TiSi2 [Fddd] (0.2 at.% excess Ti, with a the shortest axis and c the longest) was studied in r2SCAN + dilute-defect thermodynamics (remark: this method missed its lab check on diffusion in compounds), where its effective activation energy for Si vacancy-mediated diffusion along the a axis at 300 °C (formation + migration) equals 2.09 eV, its effective activation energy for Ti vacancy-mediated diffusion along the a axis at 300 °C (formation + migration) equals 8.00 eV, its effective activation energy for Si interstitial-mediated diffusion along the a axis at 300 °C (formation + migration) equals 3.16 eV and its effective activation energy for Ti interstitial-mediated diffusion along the a axis at 300 °C (formation + migration) equals 3.23 eV.
Within PBEsol + dilute-defect thermodynamics, NbSi$_{2}$ (niobium disilicide) [P6$_{2}$22, #180] (0.2 at.% excess Nb) (remark: the same calculation in r2SCAN missed its lab check on diffusion in compounds) is found to have an effective diffusion activation energy, Si vacancy mechanism, c direction, 300 °C, including vacancy formation and migration of 2.23 eV, an E$_{a}$ = E$_{f}$ + E$_{m}$ for diffusion along [001] mediated by Nb antisite-vacancy pairs at 300 °C, effective value of 1.61 eV, an effective activation energy of Nb interstitial diffusion along the c axis at 300 °C (formation + migration) of 4.60 eV and an effective activation energy of Si interstitial diffusion along the c axis at 300 °C (formation + migration) of 4.98 eV.
Within RPBE + dilute-defect thermodynamics, CaSi (calcium monosilicide) [Cmcm, #63] (0.2 at.% excess Si) (remark: the same calculation in r2SCAN missed its lab check on diffusion in compounds; a lower path may exist) is found to have an effective activation energy for Si vacancy-mediated diffusion along the a axis at 300 °C (formation + migration) of 5.41 eV, an effective activation energy for diffusion along a via the Ca antisite-vacancy pair at 300 °C (formation + migration) of 8.85 eV, an effective activation energy for diffusion along a via the Si antisite-vacancy pair at 300 °C (formation + migration) of 0.90 eV, a Q$_{2V}$,eff (∥ a, 300 °C), E$_{f}$,2V + E$_{m}$,2V of 4.03 eV and an effective activation energy for Si interstitial-mediated diffusion along the a axis at 300 °C (formation + migration) of 1.83 eV.
NiSi [Pnma] (0.2 at.% excess Ni) was studied in RPBE + dilute-defect thermodynamics (remark: the same calculation in r2SCAN missed its lab check on diffusion in compounds), where its effective diffusion activation energy, Si vacancy mechanism, c direction, 300 °C, including vacancy formation and migration equals 1.90 eV, its effective activation energy of Ni interstitial diffusion along the c axis at 300 °C (formation + migration) equals 2.26 eV and its effective activation energy of Si interstitial diffusion along the c axis at 300 °C (formation + migration) equals 4.41 eV.
RhSi (rhodium silicide) [Pnma, #62] (0.2 at.% excess Rh) was studied in RPBE + dilute-defect thermodynamics (remark: the same calculation in r2SCAN missed its lab check on diffusion in compounds), where its Q$_{eff}$ for Si vacancy-mediated diffusion, ∥ b, 300 °C (E$_{f}$ + E$_{m}$) equals 1.28 eV, its E$_{a}$^eff (Rh_i, b axis, 300 °C), formation + migration equals 2.37 eV and its E$_{a}$^eff (Si_i, b axis, 300 °C), formation + migration equals 4.65 eV.
W$_{5}$Si$_{3}$ (pentatungsten trisilicide) [I4/mcm, #140] (0.2 at.% excess W) was studied in r2SCAN + dilute-defect thermodynamics (remark: this method missed its lab check on diffusion in compounds; a lower path may exist), where its Q$_{eff}$ for basal-plane diffusion via Si vacancies at 300 °C, E$_{f}$ + E$_{m}$ equals 6.26 eV, its E$_{a}$ = E$_{f}$ + E$_{m}$ for diffusion in the ab plane mediated by Si antisite-vacancy pairs at 300 °C, effective value equals 7.38 eV, its E$_{a}$ = E$_{f}$ + E$_{m}$ for diffusion in the ab plane mediated by W antisite-vacancy pairs at 300 °C, effective value equals 5.78 eV and its effective activation energy for W interstitial-mediated diffusion in the basal plane at 300 °C (formation + migration) equals 7.07 eV.
ZrSi [Cmcm] (0.2 at.% excess Si) was studied in PBEsol + dilute-defect thermodynamics (remark: the same calculation in r2SCAN missed its lab check on diffusion in compounds), where its effective activation energy for Si vacancy-mediated diffusion along the a axis at 300 °C (formation + migration) equals 7.82 eV, its effective activation energy for diffusion along a via the Zr antisite-vacancy pair at 300 °C (formation + migration) equals 14.36 eV, its Q$_{2V}$,eff (∥ a, 300 °C), E$_{f}$,2V + E$_{m}$,2V equals 6.18 eV and its effective activation energy for Si interstitial-mediated diffusion along the a axis at 300 °C (formation + migration) equals 4.43 eV.
Pt$_{2}$Si (diplatinum silicide) [I4/mmm, #139] (0.2 at.% excess Pt) was studied in PBEsol + dilute-defect thermodynamics (remark: the same calculation in r2SCAN missed its lab check on diffusion in compounds; a lower path may exist), where its Q$_{eff}$ for basal-plane diffusion via Si vacancies at 300 °C, E$_{f}$ + E$_{m}$ equals 3.09 eV, its E$_{a}$ = E$_{f}$ + E$_{m}$ for diffusion in the ab plane mediated by Pt antisite-vacancy pairs at 300 °C, effective value equals 3.42 eV and its E$_{a}$ = E$_{f}$ + E$_{m}$ for diffusion in the ab plane mediated by Si antisite-vacancy pairs at 300 °C, effective value equals 7.12 eV.